DFT results

LAK on r2SCAN geometries predicts that an In atom (bonded to 6 O; 3.79 Å from the defect) at interstitial H (charge -1; as a hydroxyl; nearest metals Zn at 2.5 Å, In at 2.6 Å, Ga at 2.6 Å, Zn at 2.6 Å and Zn at 2.7 Å) in a-InGaZnO (In:Ga:Zn = 2:1:2) (remark: such values missed their lab check, which had only other elements; a learned potential made the glass; it may ionize in a larger cell; metals trap two of the electrons, and in HSE06 such forms are almost never as stable as charge +1) has a ¹¹⁵In quadrupolar coupling constant C_Q of -267 MHz.
optB88-vdW//rev-vdW-DF2 gives an adlayer of CH3O on Al-terminated RuAl(100) (1.07 nm² cell) (remark: not checked against measurements; the surface itself rearranges) an integral formation energy per adsorbate at 9.3 nm⁻² coverage, vs. CH$_{4}$(g), H$_{2}$O(g) and H$_{2}$(g) of -0.33 eV.